Computed values

We ran HSE06@PBE on GeSSe (space group I212121) and found that its calculated minimum vertical band gap is 2.939 eV.
When tetragonal Co6 Mg1 Sc1 Ti4 (space group I4/mmm) (under 10 GPa) is calculated with DFT (PBEsol), the net spin moment is 0.00 Bohr magnetons per atom.
We ran BEEF-vdW on cubic Hg1 In2 O4 (space group Fd-3m) and found that its average volume per atom is 15.1 Å3/atom.
We ran DFT (PBEsol) on tetragonal F1 Sb1 Yb1 Zn1 (space group P4/nmm) and found that its ρ is 8.526 g/cm3, its average distance from each atom to its closest neighbor is 2.494 Å, its lattice constant a is 4.086 Å, its unit cell dimension c is 8.847 Å and its avg. NN distance at the Yb site (4 neighbors) is 2.304 Å.
When monoclinic In2 S1 Se1 Te1 (space group Pm) is calculated with r²SCAN+rVV10, the conduction-band effective mass is 0.14 m₀.
We ran DFT (r2SCAN) on Ba5ZnCd5 (space group Amm2) (-1% biaxial strain in the (001) plane) and found that its lattice constant a is 11.44 Å, its cell length b is 6.220 Å, its unit cell dimension c is 10.88 Å, its ρ is 5.639 g/cm3, its average distance from each atom to its closest neighbor is 3.280 Å and its minimum first-shell coordination distance d_min of Zn is 2.840 Å.
We ran r²SCAN+rVV10 on tetragonal Cs2 H5 Ni1 (space group P4/mmm) and found that its formation energy is -0.21 eV/atom.
When KTaO3 (space group Pm-3m) (started as P4mm) is calculated with hybrid DFT (HSE06), the ρ is 7.020 g/cm3, the average distance from each atom to its closest neighbor is 2.159 Å, the lattice constant a is 3.988 Å and the minimum distance from Ta to any other atom is 1.994 Å. In the lab, it shows a density of 7.013 g/cm³ (perovskite type, X-ray cell volume) and a = 3.989 Å (perovskite).